Simulation summary

HSE06 hybrid DFT predicts that manganese interstitial migration in zinc-blende ZnSe (doubly positive, unpaired electrons: 5) (remark: this method missed its lab check) has an E_mig for diffusion in three dimensions of 0.74 eV.

r2SCAN meta-GGA predicts that the Mg_In–C_P pair in cubic indium monophosphide [F-43m] (remark: the host may rearrange around C_P–Mg_In(+2)) has a metastable trap level E_t − E_v (+2/+1) of -0.09 eV.

r2SCAN with HSE06 band edges predicts that Zr_Sc in strontium copper scandium selenide SrCuScSe3 [P2_1/m] has a 300 K emission peak width (FWHM) for capture of a VBM hole by the 0 charge state of 0.29 eV.

r2SCAN meta-GGA predicts that a random solid solution of BaxSr1−xO (x = 0.369) [Fm-3m] has an average nearest-neighbor distance d(Ba–O) of 2.72 Å and an average nearest-neighbor distance d(Sr–O) of 2.62 Å.